Simulation summary

Formula; Symmetry; Method; Remark; Result
FrGaTe₂; P6₃/mmc; MS1; doubtful: it includes the strain energy of another functional's geometry; formation energy from the elements -0.42 eV/atom
ordered CsK₁.₅Na₀.₅H₂Br; Amm2; r2SCAN+D4; -; "lowest zone-center optical phonon frequency (negative if imaginary) 35.37 cm^-1; ε∞ (isotropic average) 2.409; long-wavelength index of refraction (isotropic average) 1.552"